Calculated properties

- SnSiO4 (P-3m1, No. 164): r2SCAN+D3(BJ)-ATM+SOC calculated band gap 2.51 eV
- Ge3Si3N8 (Pm, No. 6), +1.5% (100) biaxial strain: HSE06@PBE calculated minimum direct energy gap 4.735 eV
- PtSSe, ultrathin sheet, +1.5% equibiaxial in-plane strain: LDA calculated minimum direct energy gap 1.535 eV
- Cs2SnBr3I3 (Fmm2, No. 42), +2.25% (001) biaxial strain: HSE06 calculated minimum direct energy gap 1.429 eV [lab value: unstrained Cs2SnBr3I3 (cubic, Fm-3m): band gap 1.43 eV]
- Ag2GaAlS4 (I-4, No. 82), +2.4% (001) biaxial strain: PET-OMAD-S (machine-learned potential) strain-induced change in total energy 4.242 meV/atom, average in-plane stress (σ_xx + σ_yy)/2 (tensile > 0) 1.342 GPa
- Al7P4As3 (R3m, No. 160): GFN1-xTB (tight binding) elastic stiffness coefficient c44 29.49 GPa, Hill-averaged Poisson ratio 0.288, empirical-model Hv 5.127 GPa, longitudinal sound speed in the polycrystalline material 6.195 km s⁻¹, transverse elastic wave velocity in the polycrystal 3.380 km s⁻¹, θ_D from elastic constants 403.9 K
- CrIr3B4 (P6_3/m, No. 176): GGA-PBE volume per atom 10.5 Å3/atom
- Mg2GeSiN4 (Pc, No. 7): GGA-PBE calculated minimum direct energy gap 3.480 eV
- TiTaO4 (Cmmm): GGA-PBEsol total magnetic moment per atom 0.10 μ_B/atom
- Hf4Ni7Ge6 (Im-3m, No. 229): GGA-PBEsol ΔE_f -0.65 eV per atom
- titanium diselenide, ultrathin sheet, -1% equibiaxial in-plane strain: LDA (VWN)+SOC average DOS within approximately ±0.2 eV of the Fermi level 0.317 states/eV per atom
- NbWGeSi3 (Cm, No. 8), P = 4 GPa: r²SCAN average DOS within approximately ±0.2 eV of the Fermi level 0.238 states/eV per atom